Computed values

1. BaSrPd2Ga2 (P-3m1): WC mean density of states in a window of roughly ±0.2 eV centred on E_F 0.651 states/eV per atom
2. TiCoSi (P-62m), -1.2% uniaxial strain along [11-20]: DFT-LDA mean density of states in a window of roughly ±0.2 eV centred on E_F 0.700 states/eV per atom, total energy per atom referenced to zero strain 1.254 meV atom⁻¹, applied uniaxial stress (σ > 0 for tension) -3.247 GPa
3. MoSi2-type Ti2Pd (I4/mmm): hybrid DFT (HSE06) mean density of states in a window of roughly ±0.2 eV centred on E_F 0.470 states/eV per atom, average Fermi velocity 5.677 10⁵ m/s
4. HfNbCu2Si4 (P4mm): hybrid DFT (HSE06) mean density of states in a window of roughly ±0.2 eV centred on E_F 0.139 states/eV per atom
5. WMoSi2C4 (P3m1): optB88-vdW mean density of states in a window of roughly ±0.2 eV centred on E_F 0.401 states/eV per atom
6. Al3Ni2 (Cmmm): DFT (r2SCAN) mean density of states in a window of roughly ±0.2 eV centred on E_F 0.376 states/eV per atom
7. CaMgZn2Al (I-4m2): MS1 mean density of states in a window of roughly ±0.2 eV centred on E_F 0.469 states/eV per atom
8. YNiSi (P-6m2): hybrid DFT (HSE06) mean density of states in a window of roughly ±0.2 eV centred on E_F 0.549 states/eV per atom, average Fermi velocity 5.193 10⁵ m/s
9. InGa2AlSb4 (C2/m): hybrid DFT (HSE06) mean density of states in a window of roughly ±0.2 eV centred on E_F 0.419 states/eV per atom
10. ScRuZn2 (I4/mmm), on the lattice of YRuZn2: DFT (PBEsol) mean density of states in a window of roughly ±0.2 eV centred on E_F 0.448 states/eV per atom, average Fermi velocity 5.447 10⁵ m/s, orientationally averaged unscreened plasma frequency 4.761 eV, unscreened plasma energy in the basal plane 5.179 eV, c-axis Drude plasma frequency 3.789 eV, bulk resistivity × MFP, directional mean 12.54 10⁻¹⁶ Ω m²
11. Ta3Sb (Pm-3n): DFT (PBEsol) mean density of states in a window of roughly ±0.2 eV centred on E_F 0.405 states/eV per atom
12. Au5Ag (P-62m), +0.75% shear strain between [0001] and [11-20]: hybrid DFT (HSE06) mean density of states in a window of roughly ±0.2 eV centred on E_F 0.239 states/eV per atom, total energy per atom referenced to zero strain 0.083 meV atom⁻¹, tangential stress 0.194 GPa